Computed values

[rev-vdW-DF2] cyclic C(CF₃)CHC(CF₃)OSiO adsorbed on the Ir(111) surface: longest O-Si bond length within the adsorbate = 1.76 Å